Relaxed structures from a DFT study of an O vacancy holding one H in amorphous Sn-Zn oxide (Sn:Zn = 2:1)

They can include metastable forms and reference structures, such as a clean host or a free molecule. Learned potentials proposed many of the starting structures, and made any amorphous part.

A periodic cell (O95Sn38Zn19), relaxed in r2SCAN:
152
Lattice="12.4077 0 0 0 12.4077 0 0 0 12.4077" pbc="T T T"
Sn 11.673 3.102 0.008
O 9.907 6.209 0.029
O 6.671 8.598 0.029
O 1.542 10.149 0.094
O 2.959 1.198 0.346
O 12.268 5.013 0.397
O 8.344 1.468 0.598
O 9.166 8.944 0.592
Sn 2.053 8.268 0.715
O 6.193 11.029 0.661
O 5.231 6.035 0.855
O 2.37 6.264 0.927
Sn 10.783 12.171 0.85
Zn 5.217 7.944 1.081
O 0.605 12.315 1.077
Zn 11.015 8.698 1.161
O 3.77 9.12 1.34
Sn 6.768 0.442 1.36
O 5.314 1.854 1.391
O 10.251 3.575 1.413
Sn 7.556 9.733 1.533
O 0.72 2.822 1.575
O 7.801 6.677 1.746
Sn 10.653 5.556 1.783
O 8.754 11.425 1.842
Zn 1.379 4.774 1.885
Sn 1.885 1.313 2.123
O 7.371 3.772 2.069
O 2.821 11.62 2.245
O 11.274 10.594 2.343
O 10.462 1.012 2.428
Sn 8.854 2.475 2.363
Sn 6.362 5.359 2.457
O 10.524 7.464 2.636
O 1.419 8.863 2.569
Sn 0.911 10.876 2.619
O 5.959 9.007 2.691
Sn 4.44 10.432 2.662
O 12.172 5.207 2.971
O 5.872 11.735 3.045
O 7.405 1.273 3.119
Zn 4.902 2.568 3.139
O 8.465 9.248 3.334
O 2.975 2.089 3.538
O 9.443 5.237 3.544
O 0.711 0.421 3.635
O 4.963 4.461 3.591
Sn 8.651 7.19 3.561
Sn 9.696 10.799 3.663
O 2.125 4.854 3.807
Zn 11.597 1.792 3.9
O 6.742 6.582 4.04
O 9.441 2.539 4.397
O 3.934 9.685 4.433
O 3.678 7.09 4.472
Zn 5.457 8.037 4.509
Sn 2.189 8.545 4.529
O 0.877 10.309 4.543
Sn 6.619 0.216 4.713
O 5.13 1.457 4.749
Sn 0.453 5.346 4.793
O 8.543 11.915 4.839
O 0.595 7.395 4.885
Sn 3.66 5.115 5.036
Zn 11.184 8.052 5.147
O 11.837 3.406 5.218
Sn 9.875 4.337 5.346
O 10.601 9.977 5.254
O 11.195 0.444 5.367
O 9.239 7.543 5.408
Sn 3.289 1.476 5.532
O 2.705 11.981 5.563
Sn 0.66 12.03 5.667
O 11.18 5.871 5.914
Sn 9.375 1.052 5.987
O 3.692 3.361 5.997
O 8.182 5.022 6.167
O 5.844 11.328 6.171
O 7.358 1.39 6.341
O 6.324 8.157 6.344
O 1.34 1.543 6.39
Zn 3.822 10.615 6.421
O 1.385 4.836 6.492
O 2.452 9.053 6.457
Zn 6.959 9.973 6.88
O 9.577 2.804 7.01
O 4.033 5.773 6.97
Sn 8.112 7.054 7.021
Zn 7.51 3.446 7.082
Sn 0.473 3.153 7.174
Sn 10.371 10.16 7.31
O 0.065 10.905 7.281
O 11.561 8.456 7.372
O 9.418 12.025 7.411
O 4.087 1.112 7.528
O 8.563 9.195 7.467
Zn 5.93 0.512 7.592
Zn 5.18 7.28 7.666
Sn 1.076 9.133 7.829
Zn 4.215 3.096 7.876
Sn 11.579 6.388 7.919
O 1.095 7 8.049
O 11.585 4.346 8.162
O 9.611 6.478 8.214
O 6.034 3.432 8.263
O 6.749 6.366 8.362
O 3.391 10.715 8.365
O 11.799 1.816 8.516
O 2.352 3.757 8.534
Sn 2.716 5.902 8.499
O 3.628 7.725 8.704
Zn 3.123 0.136 9.024
Sn 10.182 2.985 9.019
O 6.774 11.918 8.976
O 8.554 4.229 9.174
O 10.29 10.579 9.323
Sn 8.764 11.953 9.337
Sn 6.52 4.772 9.696
O 8.991 1.468 9.783
O 1.415 9.325 9.768
O 11.49 6.441 9.943
Sn 3.615 9.342 9.913
O 5.611 9.462 9.921
O 4.551 5.362 10.026
Zn 12.351 0.985 10.202
O 3.674 1.923 10.185
O 1.504 12.318 10.249
Sn 9.59 5.804 10.278
Sn 2.349 3.425 10.521
O 2.004 5.514 10.519
O 9.034 7.823 10.52
O 10.47 3.836 10.845
Sn 6.109 11.096 10.905
O 0.645 2.702 10.985
Zn 9.576 9.605 10.981
O 6.307 3.291 11.143
O 7.641 5.681 11.118
O 3.926 11.122 11.1
O 8.169 11.065 11.051
Zn 7.807 2.075 11.233
Zn 0.135 9.732 11.157
Zn 0.25 6.27 11.41
O 3.334 7.903 11.481
O 6.127 0.658 11.553
Sn 3.734 5.877 11.842
O 11.132 1.178 11.857
Sn 4.774 2.183 11.89
O 11.044 10.608 12.003
Sn 2.296 11.893 12.023
O 3.485 3.834 12.166
Sn 8.151 7.279 12.245
O 0.119 8.017 12.406

A periodic cell (HO94Sn38Zn19, charge +1), relaxed in r2SCAN:
152
Lattice="12.4077 0 0 0 12.4077 0 0 0 12.4077" pbc="T T T"
Sn 11.621 3.091 0.004
O 9.882 6.218 0.032
O 0.034 7.877 0.205
Sn 2.907 11.418 0.231
O 2.903 0.995 0.324
O 12.245 4.981 0.395
O 8.314 1.499 0.578
O 9.104 8.941 0.621
O 6.176 11.058 0.582
Zn 5.011 8.119 0.683
Sn 1.922 8.278 0.66
O 5.173 6.141 0.766
O 2.353 6.288 0.945
Sn 10.768 12.172 0.899
O 3.772 9.656 1.03
Zn 10.961 8.726 1.142
O 0.519 12.214 1.229
O 5.28 1.683 1.337
Sn 6.846 0.384 1.369
O 10.194 3.601 1.401
Sn 7.443 9.692 1.524
O 0.658 2.81 1.554
O 7.738 6.69 1.723
Sn 10.624 5.582 1.783
O 8.66 11.397 1.841
Zn 1.324 4.786 1.883
Sn 1.788 1.297 2.086
O 7.235 3.766 2.076
O 10.402 1.025 2.437
Sn 8.789 2.534 2.358
Sn 6.255 5.409 2.368
O 11.178 10.534 2.404
O 2.817 11.626 2.358
O 5.761 8.838 2.539
O 1.619 8.976 2.567
O 10.45 7.49 2.696
Sn 4.461 10.383 2.788
Sn 0.785 10.892 2.773
Zn 4.881 2.559 3.038
O 12.125 5.219 2.975
O 7.381 1.274 3.111
O 6.019 11.553 3.055
O 8.265 9.217 3.357
O 2.919 2.089 3.467
O 4.851 4.468 3.459
O 9.387 5.213 3.521
Sn 8.567 7.15 3.563
O 0.686 0.414 3.723
Sn 9.57 10.712 3.662
O 2.073 4.851 3.787
Zn 11.533 1.768 3.916
O 6.67 6.53 4.025
O 9.409 2.544 4.393
O 3.637 7.082 4.475
Zn 5.435 7.971 4.537
O 3.948 9.649 4.52
O 5.066 1.346 4.581
Sn 2.172 8.532 4.59
O 0.843 10.269 4.643
Sn 6.62 0.201 4.702
Sn 0.421 5.333 4.796
O 8.542 11.922 4.838
O 0.564 7.394 4.856
Sn 3.63 5.106 4.981
Zn 11.115 8.007 5.047
O 11.807 3.402 5.22
O 10.543 9.939 5.234
Sn 9.836 4.337 5.331
O 9.171 7.536 5.398
O 11.201 0.495 5.453
Sn 3.281 1.467 5.458
O 2.686 11.975 5.555
Sn 0.647 12.057 5.747
O 3.726 3.347 5.895
O 11.145 5.873 5.896
Sn 9.357 1.054 5.993
O 8.159 5.036 6.165
O 5.839 11.323 6.156
O 7.341 1.4 6.3
O 1.369 1.547 6.419
O 6.289 8.154 6.368
Zn 3.834 10.653 6.426
O 1.368 4.81 6.486
O 2.452 9.056 6.512
O 9.551 2.803 7.019
O 4 5.739 6.956
Sn 8.075 7.058 7.033
Zn 6.917 9.983 6.968
Sn 0.43 3.132 7.156
Zn 7.538 3.506 7.162
Sn 10.34 10.129 7.288
O 0.025 10.877 7.295
O 4.201 1.176 7.435
O 11.511 8.419 7.353
O 9.409 11.999 7.4
O 8.538 9.18 7.499
Zn 6.02 0.532 7.559
Zn 5.147 7.244 7.672
Zn 4.233 3.172 7.759
Sn 0.998 9.076 7.803
Sn 11.533 6.367 7.91
O 1.057 6.973 8.05
O 11.563 4.334 8.153
O 9.569 6.447 8.213
O 6.023 3.422 8.284
O 6.716 6.345 8.377
O 3.463 10.825 8.356
O 11.794 1.808 8.545
O 2.37 3.745 8.518
Sn 2.683 5.875 8.492
O 3.591 7.7 8.72
O 6.829 11.803 8.88
Zn 3.523 0.194 9.029
Sn 10.169 2.971 9.022
O 8.517 4.198 9.182
O 10.356 10.562 9.323
Sn 8.815 11.932 9.331
Sn 6.47 4.763 9.725
O 1.418 9.419 9.706
O 8.974 1.451 9.771
Sn 3.565 9.369 9.837
O 11.451 6.423 9.931
O 5.562 9.425 9.894
O 4.495 5.345 10.024
O 3.559 1.797 10.177
H 0.795 12.013 10.196
Zn 12.298 0.925 10.257
Sn 9.553 5.793 10.27
Sn 2.295 3.384 10.486
O 1.953 5.486 10.53
O 9.017 7.817 10.517
O 10.46 3.836 10.835
Sn 6.17 11.053 10.828
Zn 0.173 10.535 10.866
O 3.916 11.213 10.944
O 0.63 2.598 10.999
Zn 9.62 9.573 10.993
O 8.203 11.036 11.021
O 7.617 5.665 11.127
Zn 7.745 2.05 11.195
O 6.231 3.271 11.157
O 6.122 0.632 11.373
Zn 0.145 6.287 11.437
O 3.382 7.93 11.559
Sn 3.66 5.814 11.841
O 11.087 1.172 11.893
Sn 4.734 2.074 11.851
O 11.02 10.621 12.04
O 3.439 3.736 12.131
Sn 8.123 7.282 12.233
O 6.659 8.642 12.33
O 1.471 10.135 12.315

A periodic cell (HO94Sn38Zn19, charge +1), relaxed in HSE06:
152
Lattice="12.4077 0 0 0 12.4077 0 0 0 12.4077" pbc="T T T"
O 9.891 6.185 0.046
O 0.054 7.897 0.191
Sn 2.925 11.414 0.249
O 2.909 0.976 0.366
O 12.243 4.978 0.412
O 8.295 1.486 0.584
O 9.122 8.944 0.62
O 6.203 11.053 0.575
Zn 5.027 8.132 0.689
Sn 1.93 8.285 0.667
O 5.162 6.147 0.8
Sn 10.812 12.173 0.896
O 2.356 6.304 0.955
O 3.783 9.668 1.052
Zn 10.967 8.694 1.158
O 0.518 12.204 1.249
O 5.281 1.714 1.332
Sn 6.82 0.387 1.362
O 10.215 3.573 1.414
O 0.682 2.799 1.53
Sn 7.458 9.69 1.519
O 7.752 6.673 1.718
Sn 10.629 5.548 1.793
Zn 1.325 4.788 1.898
O 8.635 11.377 1.867
Sn 1.78 1.282 2.094
O 7.271 3.778 2.061
Sn 8.785 2.514 2.341
O 10.384 0.999 2.42
Sn 6.269 5.394 2.356
O 11.18 10.534 2.41
O 2.799 11.609 2.37
O 5.774 8.872 2.558
O 1.616 8.974 2.57
O 10.451 7.451 2.679
Sn 4.452 10.386 2.806
Sn 0.786 10.883 2.779
O 12.125 5.2 2.998
O 5.964 11.598 3.04
O 7.363 1.278 3.093
Zn 4.844 2.55 3.053
O 8.286 9.19 3.341
O 2.894 2.066 3.483
O 4.861 4.471 3.455
O 9.394 5.202 3.519
Sn 8.577 7.131 3.547
Sn 9.56 10.699 3.649
O 0.667 0.399 3.725
O 2.074 4.867 3.819
Zn 11.498 1.728 3.908
O 6.685 6.511 3.995
O 9.39 2.53 4.38
O 3.637 7.088 4.463
Zn 5.446 7.95 4.502
O 3.918 9.655 4.52
O 5.047 1.347 4.603
Sn 2.168 8.527 4.594
O 0.848 10.27 4.641
Sn 6.612 0.217 4.679
Sn 0.42 5.332 4.813
O 8.535 11.925 4.805
O 0.57 7.385 4.865
Sn 3.649 5.117 4.968
Zn 11.112 8.002 5.076
O 11.754 3.383 5.199
O 10.526 9.94 5.23
Sn 9.822 4.325 5.309
O 9.172 7.51 5.38
O 11.194 0.501 5.48
Sn 3.265 1.483 5.478
O 2.667 11.998 5.581
Sn 0.637 12.05 5.744
O 3.726 3.364 5.88
O 11.141 5.851 5.898
Sn 9.335 1.04 5.983
O 5.855 11.319 6.12
O 8.179 5.035 6.166
O 7.331 1.384 6.275
O 6.307 8.12 6.332
O 1.337 1.547 6.415
Zn 3.81 10.659 6.428
O 1.289 4.735 6.509
O 2.427 9.056 6.513
Zn 6.947 9.945 6.835
O 3.958 5.775 6.934
O 9.534 2.776 7.017
Sn 8.096 7.047 7.025
Sn 0.297 3.087 7.084
Zn 7.554 3.521 7.182
Sn 10.337 10.126 7.281
O 0.015 10.857 7.277
O 4.19 1.196 7.438
O 11.511 8.407 7.359
O 9.372 11.979 7.377
Zn 6.004 0.508 7.523
O 8.546 9.165 7.451
Zn 4.245 3.201 7.746
Zn 5.16 7.228 7.654
Sn 0.986 9.058 7.804
Sn 11.539 6.338 7.91
O 11.507 4.311 8.136
O 1.06 6.955 8.052
O 9.582 6.463 8.218
O 6.027 3.479 8.284
O 6.737 6.35 8.362
O 3.509 10.835 8.367
O 11.762 1.808 8.531
Sn 2.71 5.907 8.531
O 2.492 3.834 8.568
O 3.611 7.721 8.726
O 6.802 11.864 8.915
Zn 3.522 0.212 9.037
Sn 10.146 2.966 9.03
O 8.526 4.208 9.188
O 10.316 10.568 9.294
Sn 8.789 11.933 9.305
Sn 6.474 4.79 9.736
O 1.441 9.432 9.684
O 8.979 1.438 9.772
Sn 3.579 9.389 9.837
O 11.463 6.367 9.925
O 5.559 9.441 9.957
O 4.539 5.422 10.068
O 3.542 1.799 10.219
H 0.806 12.028 10.188
Zn 12.307 0.956 10.252
Sn 9.562 5.788 10.27
Sn 2.314 3.415 10.492
O 9.063 7.804 10.544
O 1.978 5.517 10.561
O 10.454 3.819 10.838
Sn 6.168 11.083 10.831
Zn 0.205 10.539 10.883
O 0.638 2.645 10.97
Zn 9.609 9.594 10.993
O 8.191 11.045 10.993
O 3.906 11.22 10.959
O 6.231 3.271 11.134
O 7.636 5.682 11.116
Zn 7.741 2.042 11.198
O 6.102 0.639 11.411
Zn 0.148 6.291 11.45
O 3.384 7.947 11.584
O 11.125 1.185 11.912
Sn 4.738 2.098 11.855
Sn 3.668 5.838 11.862
O 11.024 10.657 12.021
O 3.459 3.757 12.12
Sn 8.161 7.275 12.246
O 1.494 10.142 12.329
Sn 11.636 3.099 12.405
O 6.692 8.614 12.363

A periodic cell (O95Sn38Zn19), relaxed in HSE06:
152
Lattice="12.4077 0 0 0 12.4077 0 0 0 12.4077" pbc="T T T"
Sn 11.683 3.1 0.006
O 9.918 6.182 0.036
O 0.149 8.033 0.004
O 6.712 8.587 0.058
O 1.58 10.159 0.083
O 2.964 1.172 0.39
O 12.266 5.005 0.414
O 8.307 1.461 0.601
O 9.186 8.945 0.593
O 6.257 11.044 0.642
Sn 2.074 8.287 0.724
O 5.221 6.05 0.881
O 2.377 6.288 0.933
Sn 10.825 12.156 0.861
Zn 5.242 7.966 1.092
O 0.611 12.29 1.102
Zn 11.028 8.679 1.167
Sn 6.718 0.467 1.346
O 5.301 1.899 1.383
O 10.254 3.557 1.412
O 3.783 9.124 1.368
Sn 7.579 9.745 1.528
O 0.736 2.809 1.554
O 7.817 6.651 1.734
Sn 10.657 5.526 1.787
Zn 1.376 4.779 1.896
O 8.8 11.396 1.858
Sn 1.87 1.296 2.134
O 7.386 3.769 2.091
Sn 8.849 2.453 2.345
O 2.809 11.61 2.296
O 10.457 1.011 2.401
Sn 6.369 5.347 2.439
O 11.293 10.588 2.364
O 10.524 7.427 2.618
O 1.44 8.875 2.582
Sn 0.917 10.872 2.649
O 5.972 9.051 2.703
Sn 4.423 10.429 2.697
O 12.164 5.178 2.994
O 5.823 11.766 3.018
O 7.396 1.256 3.095
Zn 4.856 2.575 3.152
O 8.479 9.217 3.317
O 9.447 5.226 3.538
Sn 8.656 7.168 3.542
O 0.696 0.408 3.646
O 2.937 2.081 3.553
O 4.959 4.477 3.575
Sn 9.691 10.769 3.655
O 2.123 4.886 3.83
Zn 11.564 1.747 3.891
O 6.749 6.572 4.002
O 9.408 2.525 4.386
O 3.676 7.103 4.468
Zn 5.47 8.022 4.492
Sn 2.187 8.543 4.546
O 3.916 9.687 4.454
O 0.882 10.308 4.561
Sn 6.609 0.222 4.683
O 5.1 1.431 4.738
Sn 0.45 5.346 4.806
O 8.538 11.913 4.804
O 0.598 7.386 4.895
Sn 3.675 5.133 5.021
O 11.771 3.375 5.196
Zn 11.176 8.037 5.172
Sn 9.85 4.324 5.32
O 10.587 9.97 5.254
O 11.188 0.448 5.399
O 9.235 7.511 5.388
Sn 3.273 1.493 5.545
O 2.684 12.004 5.595
Sn 0.651 12.022 5.677
O 11.174 5.84 5.915
Sn 9.35 1.037 5.972
O 3.711 3.377 5.959
O 5.866 11.326 6.135
O 8.194 5.017 6.168
O 7.343 1.381 6.307
O 6.344 8.132 6.322
O 1.311 1.539 6.389
Zn 3.797 10.625 6.432
O 1.305 4.738 6.5
O 2.424 9.06 6.473
Zn 6.983 9.948 6.795
O 3.99 5.806 6.948
O 9.558 2.773 7.01
Sn 8.133 7.047 7.018
Sn 0.315 3.097 7.084
Zn 7.511 3.442 7.081
Sn 10.366 10.155 7.305
O 0.048 10.875 7.269
O 11.549 8.432 7.378
O 8.576 9.177 7.428
O 9.378 12.003 7.385
O 4.083 1.151 7.522
Zn 5.912 0.487 7.558
Zn 5.193 7.262 7.649
Zn 4.233 3.147 7.841
Sn 1.042 9.094 7.824
Sn 11.58 6.347 7.921
O 1.095 6.966 8.04
O 11.531 4.317 8.148
O 9.621 6.482 8.22
O 6.043 3.488 8.264
O 6.77 6.37 8.35
O 3.469 10.746 8.385
O 11.763 1.81 8.509
Sn 2.748 5.936 8.545
O 2.491 3.864 8.581
O 3.647 7.746 8.708
Zn 3.14 0.157 9.038
Sn 10.155 2.977 9.029
O 6.758 11.961 8.992
O 8.563 4.239 9.194
O 10.26 10.587 9.297
Sn 8.745 11.956 9.311
Sn 6.528 4.8 9.707
O 1.432 9.339 9.735
O 8.989 1.455 9.783
O 11.502 6.383 9.938
Sn 3.633 9.363 9.912
O 5.617 9.476 9.971
O 4.596 5.441 10.068
Zn 12.366 1.012 10.205
O 3.638 1.914 10.232
Sn 9.601 5.797 10.286
O 1.504 12.324 10.263
Sn 2.36 3.462 10.52
O 9.082 7.813 10.544
O 2.025 5.552 10.553
O 10.47 3.813 10.85
Sn 6.113 11.124 10.903
O 0.653 2.744 10.966
Zn 9.569 9.625 10.981
O 8.163 11.077 11.017
O 6.3 3.295 11.124
O 7.658 5.701 11.112
O 3.931 11.132 11.108
Zn 7.795 2.071 11.231
Zn 0.169 9.742 11.165
Zn 0.255 6.278 11.429
O 3.343 7.929 11.493
O 6.091 0.67 11.569
O 11.167 1.178 11.884
Sn 4.767 2.21 11.888
Sn 3.74 5.906 11.858
O 11.059 10.625 11.993
Sn 2.31 11.904 12.016
O 3.497 3.857 12.149
Sn 8.188 7.278 12.254

A periodic cell (HO94Sn38Zn19, net moment 1 μB), relaxed in r2SCAN:
152
Lattice="12.4077 0 0 0 12.4077 0 0 0 12.4077" pbc="T T T"
O 9.922 6.207 0.032
O 0.129 8 0.011
O 6.669 8.587 0.04
O 1.507 10.177 0.268
O 2.991 1.112 0.387
O 12.295 4.996 0.391
O 8.362 1.465 0.583
O 9.165 8.95 0.59
Sn 2.063 8.255 0.75
O 6.173 11.027 0.656
O 5.243 6.044 0.845
Sn 10.822 12.185 0.836
O 2.386 6.249 0.929
Zn 5.218 7.947 1.104
Zn 11.002 8.696 1.181
O 0.557 12.334 1.157
Sn 6.8 0.424 1.366
O 5.344 1.845 1.386
O 10.294 3.551 1.403
O 3.773 9.12 1.369
Sn 7.545 9.729 1.535
O 0.765 2.805 1.552
O 7.817 6.685 1.746
Sn 10.675 5.538 1.776
O 8.706 11.428 1.849
Zn 1.396 4.749 1.893
O 7.404 3.787 2.034
Sn 1.906 1.277 2.145
Sn 8.872 2.479 2.348
O 11.26 10.572 2.34
O 10.451 0.992 2.424
Sn 6.387 5.364 2.437
O 2.807 11.633 2.386
O 10.539 7.446 2.635
O 1.427 8.809 2.612
Sn 0.918 10.829 2.589
O 5.958 9.019 2.706
Sn 4.435 10.451 2.68
O 12.188 5.2 2.977
O 5.89 11.737 3.046
O 7.419 1.293 3.115
Zn 4.912 2.578 3.114
O 8.476 9.239 3.328
O 2.983 2.129 3.526
O 9.455 5.23 3.537
O 4.974 4.476 3.551
Sn 8.668 7.185 3.563
O 0.711 0.459 3.673
Sn 9.688 10.806 3.651
O 2.134 4.893 3.819
Zn 11.601 1.788 3.9
O 6.754 6.58 4.034
O 9.473 2.546 4.387
O 3.699 7.123 4.472
Zn 5.486 8.055 4.512
O 3.953 9.701 4.465
O 0.887 10.325 4.538
Sn 2.199 8.569 4.56
Sn 6.632 0.237 4.703
O 5.141 1.476 4.722
Sn 0.464 5.375 4.804
O 8.553 11.931 4.837
O 0.604 7.416 4.931
Sn 3.699 5.158 4.999
O 11.853 3.428 5.225
Zn 11.189 8.076 5.161
Sn 9.887 4.346 5.342
O 10.597 9.996 5.251
O 11.206 0.472 5.399
O 9.247 7.553 5.41
Sn 3.3 1.509 5.502
O 2.719 12.012 5.6
Sn 0.676 12.054 5.655
O 3.694 3.407 5.938
O 11.182 5.883 5.919
Sn 9.385 1.066 5.988
O 8.197 5.039 6.165
O 5.867 11.352 6.165
O 7.374 1.421 6.325
O 1.366 1.58 6.386
O 6.331 8.163 6.353
Zn 3.845 10.631 6.41
O 1.364 4.886 6.538
O 2.445 9.086 6.49
Zn 6.971 9.988 6.861
O 9.592 2.819 7.015
O 4.049 5.794 6.962
Sn 8.122 7.067 7.027
Zn 7.55 3.473 7.101
Sn 0.457 3.167 7.153
Sn 10.361 10.185 7.304
O 0.055 10.929 7.272
O 11.545 8.475 7.38
O 9.4 12.04 7.414
O 4.17 1.208 7.463
O 8.563 9.205 7.466
Zn 5.984 0.548 7.579
Zn 5.194 7.295 7.694
Zn 4.269 3.209 7.778
Sn 1.044 9.168 7.838
Sn 11.581 6.396 7.923
O 1.083 7.055 8.098
O 11.595 4.356 8.179
O 9.616 6.482 8.221
O 6.066 3.457 8.265
O 6.763 6.376 8.376
O 3.45 10.778 8.361
O 11.805 1.825 8.507
O 2.431 3.787 8.511
Sn 2.702 5.93 8.466
O 3.625 7.752 8.71
Zn 3.193 0.232 8.863
Sn 10.196 2.979 9.035
O 6.772 11.927 8.975
O 8.575 4.232 9.197
O 10.284 10.591 9.321
Sn 8.761 11.962 9.347
H 1.493 0.258 9.379
Sn 6.529 4.78 9.718
O 8.983 1.478 9.788
O 1.408 9.484 9.776
O 11.498 6.454 9.95
Sn 3.603 9.378 9.915
O 4.57 5.388 10.033
O 5.595 9.469 9.961
Zn 0.128 0.979 10.124
O 3.626 1.838 10.211
Sn 9.606 5.804 10.289
Sn 2.403 3.446 10.479
O 2.013 5.521 10.501
O 9.038 7.822 10.523
O 10.519 3.83 10.849
Sn 6.097 11.112 10.909
O 0.724 2.664 10.968
Zn 9.574 9.61 10.977
O 8.159 11.061 11.05
O 6.275 3.274 11.134
O 7.657 5.67 11.139
O 3.825 11.138 11.079
Zn 7.787 2.082 11.232
Zn 0.148 9.686 11.245
Zn 0.266 6.255 11.408
O 6.131 0.653 11.542
O 3.296 7.921 11.48
O 11.229 1.148 11.798
Sn 3.742 5.889 11.837
Sn 4.752 2.137 11.901
Sn 2.126 11.943 11.893
O 11.042 10.607 12.005
O 3.503 3.824 12.139
Sn 8.16 7.282 12.247
Sn 11.727 3.078 12.398

A periodic cell (HO94Sn38Zn19, net moment 1 μB), relaxed in HSE06:
152
Lattice="12.4077 0 0 0 12.4077 0 0 0 12.4077" pbc="T T T"
O 9.93 6.183 0.035
O 0.153 8.015 0.02
O 6.708 8.581 0.061
O 1.54 10.181 0.252
O 2.995 1.113 0.43
O 12.29 4.987 0.405
O 8.323 1.462 0.586
O 9.183 8.955 0.592
O 6.232 11.041 0.634
Sn 2.081 8.274 0.76
Sn 10.868 12.174 0.846
O 5.23 6.06 0.871
O 2.39 6.274 0.938
Zn 5.24 7.972 1.104
Zn 11.015 8.682 1.188
O 0.567 12.311 1.184
Sn 6.758 0.444 1.355
O 5.336 1.883 1.378
O 10.29 3.538 1.4
O 3.784 9.127 1.393
O 0.771 2.794 1.536
Sn 7.564 9.74 1.532
O 7.827 6.661 1.733
Sn 10.677 5.512 1.777
Zn 1.389 4.756 1.901
O 8.731 11.405 1.876
O 7.41 3.786 2.059
Sn 1.89 1.272 2.159
Sn 8.86 2.461 2.331
O 10.447 0.996 2.39
Sn 6.385 5.355 2.424
O 11.274 10.571 2.361
O 2.798 11.623 2.405
O 10.535 7.412 2.615
O 1.446 8.832 2.624
Sn 0.92 10.835 2.629
O 5.97 9.057 2.714
Sn 4.419 10.446 2.713
O 12.179 5.178 2.994
O 5.847 11.762 3.02
O 7.407 1.278 3.094
Zn 4.878 2.583 3.129
O 8.486 9.206 3.314
O 2.95 2.119 3.546
O 4.967 4.49 3.545
O 9.457 5.22 3.528
Sn 8.672 7.163 3.543
Sn 9.677 10.772 3.647
O 0.699 0.44 3.684
O 2.131 4.918 3.834
Zn 11.564 1.744 3.887
O 6.761 6.571 4
O 9.432 2.531 4.376
O 3.696 7.129 4.468
Zn 5.496 8.037 4.494
O 3.933 9.701 4.481
Sn 2.196 8.56 4.572
O 0.892 10.324 4.561
Sn 6.624 0.238 4.676
O 5.113 1.446 4.714
Sn 0.459 5.366 4.81
O 8.549 11.929 4.806
O 0.607 7.401 4.932
Sn 3.701 5.168 4.995
O 11.782 3.395 5.191
Zn 11.183 8.059 5.186
Sn 9.861 4.333 5.314
O 10.584 9.987 5.253
O 11.201 0.478 5.427
O 9.247 7.519 5.388
Sn 3.288 1.524 5.52
O 2.701 12.033 5.626
Sn 0.668 12.047 5.669
O 3.729 3.416 5.917
O 11.179 5.851 5.918
Sn 9.362 1.053 5.974
O 5.888 11.347 6.131
O 8.207 5.036 6.163
O 7.359 1.409 6.295
O 6.356 8.143 6.327
O 1.338 1.575 6.386
Zn 3.818 10.638 6.421
O 1.298 4.769 6.523
O 2.423 9.084 6.499
Zn 6.998 9.964 6.785
O 4.005 5.832 6.945
O 9.568 2.795 7.009
Sn 8.146 7.06 7.022
Sn 0.305 3.111 7.066
Zn 7.544 3.466 7.089
Sn 10.366 10.179 7.301
O 0.046 10.898 7.264
O 11.548 8.451 7.388
O 8.584 9.188 7.428
O 9.372 12.019 7.389
Zn 5.967 0.516 7.545
O 4.161 1.228 7.467
Zn 5.209 7.283 7.668
Zn 4.284 3.235 7.769
Sn 1.029 9.129 7.839
Sn 11.59 6.357 7.923
O 1.097 7.009 8.081
O 11.544 4.329 8.161
O 9.632 6.492 8.223
O 6.076 3.511 8.266
O 6.784 6.385 8.362
O 3.495 10.794 8.376
O 11.757 1.821 8.487
Sn 2.756 5.966 8.537
O 2.561 3.893 8.568
O 3.65 7.781 8.714
Zn 3.196 0.247 8.88
Sn 10.167 2.979 9.039
O 6.766 11.965 8.987
O 8.584 4.251 9.214
O 10.263 10.6 9.297
Sn 8.752 11.968 9.32
H 1.48 0.237 9.42
Sn 6.536 4.812 9.723
O 8.981 1.471 9.783
O 1.424 9.471 9.752
O 11.511 6.4 9.943
Sn 3.622 9.4 9.917
O 5.602 9.493 9.998
Zn 0.119 1.013 10.112
O 4.609 5.473 10.07
O 3.594 1.843 10.254
Sn 9.615 5.804 10.292
Sn 2.404 3.475 10.489
O 2.034 5.555 10.545
O 9.085 7.816 10.546
O 0.718 2.704 10.946
O 10.515 3.81 10.851
Sn 6.112 11.14 10.904
Zn 9.568 9.633 10.979
O 8.162 11.082 11.018
O 6.269 3.285 11.113
O 7.67 5.696 11.129
O 3.842 11.149 11.083
Zn 7.773 2.077 11.226
Zn 0.181 9.7 11.252
Zn 0.268 6.266 11.429
O 3.311 7.945 11.495
O 6.098 0.667 11.552
O 11.259 1.149 11.823
Sn 4.75 2.168 11.899
Sn 3.747 5.916 11.857
Sn 2.178 11.944 11.926
O 11.058 10.627 11.998
O 3.517 3.849 12.126
Sn 8.194 7.284 12.257
Sn 11.727 3.077 12.395
